With HSE, we obtain for K2NaGaP2 (Ibam) a calculated VBM–CBM gap of 2.12 eV. With r2SCAN+rVV10, we obtain for BaLa3Te4 (Cmmm) a ρ of 6.21 g/cc, a decomposition energy ΔEd (compound minus competing phases) of 33 meV per atom, a cohesive energy per atom of 4.99 eV per atom and a DOS at the Fermi level of 0.58 per eV per atom. With HSEsol, we obtain for Mg8Hg16Cd7GeS32 (I-42m) a formation energy from the elements of -0.68 eV per atom. With RPBE, we obtain for the Heusler Co2FeGe(110) surface (Fm-3m) (remark: on (110), nearest to Fe) a dissociative adsorption barrier of gas-phase H2 (RPBE) of 0.15 eV and an ETS for H2 dissociation in RPBE of 0.15 eV. With r²SCAN, we obtain for the (103) surface of NiPtAl2 (P4/mmm) (no spin) a surface energy γ of 1.63 J m⁻². With r²SCAN, we obtain for Ti3TcZn2 (P4/mmm) a ρ of 6.78 g/cc, a decomposition energy ΔEd (compound minus competing phases) of 5 meV per atom, a cohesive energy per atom of 4.26 eV per atom and a DOS at the Fermi level of 0.55 per eV per atom. Calculations on the monoclinic Bi3AuO6(111) surface (P2/m) with r²SCAN yield a surface energy γ of 0.42 J m⁻². With r2SCAN+rVV10, we obtain for BaMnO4 (Pnma) a ρ of 4.78 g/cc, a decomposition energy ΔEd (compound minus competing phases) of 2 meV per atom and a cohesive energy per atom of 5.10 eV per atom. Experiment gives it a density of 4.85 g/cm³. Calculations on triclinic SrMg7Al8O8N8 (P1) (treated as non-magnetic) with HSE yield a ρ of 3.23 g/cc. Calculations on the (101) surface of tetragonal Fe3B (I-4) (slab: large) with r²SCAN yield a sulfur adsorption energy calculated with the r²SCAN functional of -2.90 eV. Calculations on trigonal KBiMgCl6 (P-31c) with r2SCAN+rVV10 yield a ρ of 3.08 g/cc, a decomposition energy ΔEd (compound minus competing phases) of 19 meV per atom and a cohesive energy per atom of 3.27 eV per atom. Calculations on orthorhombic In4As3P (Pmm2) with hybrid HSE06, at 300 K with vibrations yield a V(300 K) from first-order QHA with HSE06 of 27.91 Å³/atom. With r²SCAN, we obtain for tetragonal CaScBi (I4/mmm) a bulk modulus B of 47 GPa. With r2SCAN+rVV10, we obtain for tetragonal Ag3GeTe4 (I-42m) a bulk modulus B of 49 GPa. Calculations on Pr2Zr3O8Cl2 (Pbcn) with r²SCAN yield a volume per atom of 16.5 Å³/atom. Calculations on the trigonal Rb3TlAu6Se5(10-10) surface (P31m) with the study of adsorption in HSE06+D4 (starting from r2SCAN+rVV10's structures) yield an adsorption energy E_ads of CO calculated using HSE06 with the D4 dispersion correction of -0.63 eV. With r²SCAN, we obtain for the orthorhombic TmNiGa4(010) surface (Cmcm) (remark: on (010), with the saddle 0.55 eV below the gas) a ΔE‡_diss from H2S(g) (r²SCAN) of 0.00 eV. With r²SCAN, we obtain for hexagonal V2AlB6 (P6/mmm) a ρ of 4.46 g/cc, a decomposition energy ΔEd (compound minus competing phases) of 30 meV per atom, a cohesive energy per atom of 6.07 eV per atom and a DOS at the Fermi level of 0.27 per eV per atom. With r²SCAN, we obtain for the (110) surface of MgCd7Te8 (F-43m) (remark: on the MgCd3Te4 side of (110), next to Cd, Mg and Te) a final-state energy for H2 dissociation onto adjacent sites (r2SCAN) of 0.97 eV. Calculations on hexagonal Zr5InBi3 (P63/mcm) with r²SCAN yield a bulk modulus B of 103 GPa. Calculations on monoclinic LiBi3S5 (C2/m) with r2SCAN+rVV10 yield a ρ of 6.13 g/cc, a decomposition energy ΔEd (compound minus competing phases) of -2 meV per atom and a cohesive energy per atom of 3.38 eV per atom. Calculations on rhombohedral Ba4SrZr5O15 (R-3m) with r²SCAN yield a formation energy from the elements of -3.58 eV per atom. Calculations on monoclinic Bi5Ga2O12 (C2/m) with r²SCAN (remark: the magnetic order is undecided) yield a maximum atomic magnetic moment μ_max of 0.09 Bohr magnetons, a μ_0M_s of 0.04 T, an abs((N_↑ − N_↓)/(N_↑ + N_↓)) at EF of 69 % and an energetic preference for ferromagnetism over the lowest-lying alternative ordering of 1 meV per magnetic atom. Calculations on rhombohedral Al2Ti5N3 (R-3m) (treated as non-magnetic) with r²SCAN yield a ρ of 4.51 g/cc, a cohesive energy per atom of 5.92 eV per atom and a DOS at the Fermi level of 0.53 per eV per atom. With r²SCAN, we obtain for the (10-10) surface of Hf3InC2 (P63/mmc) a surface energy γ of 2.04 J m⁻². Calculations on the wurtzite-stannite Ag2HgSnSe4(110) surface with GGA-PBEsol yield a surface energy γ of 0.17 J m⁻². Calculations on olivine-type NaErGeO4 with r²SCAN yield a volume per atom of 13.5 Å³/atom. With r²SCAN, we obtain for the tetragonal Mn6GeSi(100) surface (P4/mmm) a surface energy γ of 1.88 J m⁻². With r2SCAN+U, we obtain for monoclinic Na4Mn2Si3O10 (C2/c) a rigidity modulus of 37 GPa and a Young's modulus (Y) of 97 GPa. With GGA-PBEsol, we obtain for the cubic Ti6PtSb(201) surface (Pm-3) a surface energy γ of 2.16 J m⁻². Calculations on orthorhombic CaH(BH4) (Pmn21) with G₀W₀@r2SCAN yield a calculated G₀W₀ quasiparticle band gap of 6.24 eV. With r²SCAN, we obtain for the tetragonal Ta3Pd7Au2(116) surface (I4/mmm) a surface energy γ of 1.88 J m⁻².